Compound	System	Theory	Remark	log10(r_net / s⁻¹) per site at 150 °C, competing reactions neglected	log10(r_net / s⁻¹) per site at 250 °C, competing reactions neglected	log10(r_net / s⁻¹) per site at 350 °C, competing reactions neglected	log10(r_net / s⁻¹) per site at 450 °C, competing reactions neglected
aminated monoclinic HfO2(001) with 3.8 × 10¹⁴ cm⁻² bridging NH2 and 3.8 × 10¹⁴ cm⁻² bridging OH	reaction MoF6 → MoF5* + F*, lateral cell area 1.06 nm², under 10 Pa of gas	transition-state theory on optB88-vdW//r²SCAN+rVV10	r2SCAN+rVV10 missed its lab check on sticking probabilities; includes a surface proton's move; other bonds change too; the product can fall back, so it assumes a further step that takes 1 s; the slab has a lower form	4.2	4.0	1.7	-0.2